r2SCAN predicts that RhIrPdPt (No. 160) has an interband contribution to ε2 at 0.5 eV of 192, an interband contribution to ε2 at 0.75 eV of 142, an interband contribution to ε2 at 1 eV of 79, an interband contribution to ε2 at 1.25 eV of 47, an interband contribution to ε2 at 1.5 eV of 38 and an interband contribution to ε2 at 2 eV of 27.